First-principles data

Compound, Space group, Case, Theory, Remark, Result
Ta2MoAlN2, P21/m, "point defect W_Ta (site 1 of 2), 1 in 8", HSE, -, electronic density of states near the Fermi level (within about 0.4 eV) 0.283 states/eV per atom
Sc2PdAg(110) surface, P4/mmm, 11.7 Å film, vdW-DF3-opt2, -, work function 3.77 eV
MgHfCd2, P4/mmm, -, GAM, -, volume 21.7 Å3/atom
Ba2ScSnO6, P4/mmm, -, WC, -, calculated bandgap 0.00 eV
Hg3ZnSe4, I-42m, -, Stillinger-Weber (force field), without LO-TO splitting, ω_max(Γ) 294 cm-1
Mg2Zn3SSe4(010) surface, Cm, 8.1 Å film, LDA, -, "calculated direct gap Eg,dir 2.178 eV"
KTlTe2, I4/mcm, "As substituting for Te, 1 in 16", HSE, -, substitution energy E_sub 1.62 eV
ZrTaC2(010) surface, Pmmn, 4.6 Å film, mBEEF, -, surface energy per unit area 1.59 J m⁻²